{"compound": "I-doped wurtzite CdSe (P6₃mc) with I on 2.78% of the Se sites (4.9×10²⁰ cm⁻³)", "system": "periodically repeated neutral impurity, at the pure host's r2SCAN+rVV10 lattice constants, SOC not included", "method": "TASK on r2SCAN geometries", "remark": "the same calculation in HSE06 missed its lab check", "Fermi level above the valence band edge [eV]": 3.014, "rise of the absorption edge [eV]": 1.077, "optical effective mass of the electrons [m_e]": 0.342, "unscreened plasma energy [eV]": 1.40}
{"compound": "Se-doped InSb (F-43m, 9.0×10²⁰ cm⁻³, 6.25% of Sb sites substituted)", "system": "periodically repeated neutral impurity, at the pure host's r2SCAN+rVV10 lattice constants, SOC not included", "method": "LAK on r2SCAN geometries", "remark": "the same calculation in HSE06 missed its lab check; the Fermi level is uncertain; the sampled k-points may miss some valleys", "Fermi level above the valence band edge [eV]": 1.248, "rise of the absorption edge [eV]": 0.972}
{"compound": "Zn2SnO4 (P4122) with F on 1.56% of the O sites (7.7×10²⁰ cm⁻³)", "system": "periodic array of neutral dopants, site beside 3 Zn and 1 Sn, at the undoped r2SCAN lattice, site symmetry 1, no spin-orbit coupling", "method": "r2SCAN", "remark": "the same calculation in HSE06 missed its lab check; another form is close in energy, and other methods may prefer it", "Fermi level above the valence band edge [eV]": 2.915, "rise of the absorption edge [eV]": 0.905, "optical effective mass of the electrons [m_e]": 0.402, "unscreened plasma energy [eV]": 1.63}
{"compound": "cubic SrTiO3 (Pm-3m) with Sb on 3.7% of the Ti sites (6.2×10²⁰ cm⁻³)", "system": "periodic array of neutral dopants, at the undoped r2SCAN lattice, no spin-orbit coupling", "method": "LAK on r2SCAN geometries", "remark": "the same calculation in HSE06 missed its lab check; forms that distort the whole host were lower", "Fermi level above the valence band edge [eV]": 2.702, "optical effective mass of the electrons [m_e]": 0.764, "unscreened plasma energy [eV]": 1.06}
{"compound": "3C-SiC (F-43m) with Se on 6.25% of the C sites (3.0×10²¹ cm⁻³)", "system": "periodic array of neutral dopants, at the undoped r2SCAN lattice, no spin-orbit coupling", "method": "LAK on r2SCAN geometries", "remark": "the same calculation in HSE06 missed its lab check; the Fermi level is uncertain", "Fermi level above the valence band edge [eV]": 2.867}
{"compound": "MgZnO2 (Pmc21) with Ga on 6.25% of the Zn sites (1.3×10²¹ cm⁻³)", "system": "ordered alloy, periodic array of neutral dopants, at the undoped r2SCAN lattice, no spin-orbit coupling", "method": "r2SCAN", "remark": "the same calculation in HSE06 missed its lab check", "Fermi level above the valence band edge [eV]": 3.673, "rise of the absorption edge [eV]": 1.028, "optical effective mass of the electrons [m_e]": 0.505, "unscreened plasma energy [eV]": 1.90}
{"compound": "heavily sulfur-doped 3C-SiC (F-43m) with 1.56% silicon-site substitution (7.6×10²⁰ cm⁻³)", "system": "ordered neutral dopants, r2SCAN lattice parameters of the pristine host, site symmetry -43m, spin-orbit coupling neglected", "method": "HSE06 on r2SCAN geometries", "remark": "this method missed its lab check; another form is close in energy, and other methods may prefer it", "Fermi level above the valence band edge [eV]": 2.740, "optical effective mass of the electrons [m_e]": 0.374, "unscreened plasma energy [eV]": 2.36}
{"compound": "α-phase Ga₂O₃ (space group R-3c) with 3.12% of the Ga atoms replaced by Zr (1.3×10²¹ cm⁻³)", "system": "periodic neutral impurities, r2SCAN lattice of the undoped host, spin-orbit coupling neglected", "method": "LAK on r2SCAN geometries", "remark": "the same calculation in HSE06 missed its lab check", "Fermi level above the valence band edge [eV]": 5.168, "optical effective mass of the electrons [m_e]": 0.468, "unscreened plasma energy [eV]": 1.95}